DFT results

## SnAl2MgO6 (space group R3)
r²SCAN results
E(VB) − E(VB−1): 0.00 eV

## CsLiHgF4 (space group P21/m)
r²SCAN results
modulus of the lithium nuclear quadrupole coupling e²Qq/h: 0.066 MHz
position of the highest-frequency peak in the lithium NQR spectrum: 0.033 MHz